Compound; Symmetry; Method; Remark; Result
Y15Bi16NiO48; P1; r2SCAN; the magnetic order is undecided; "maximum local magnetic moment 1.91 μ_B; magnetization 0.03 T; energy of the lowest non-ferromagnetic order relative to the ferromagnetic state 0.0 meV per magnetic atom"
trigonal Co2Al; P-3m1, #164; r2SCAN; -; "maximum local magnetic moment 2.23 μ_B; magnetization 0.97 T; unsigned degree of spin polarisation at E_F 22 %; energy of the lowest non-ferromagnetic order relative to the ferromagnetic state 59 meV per magnetic atom"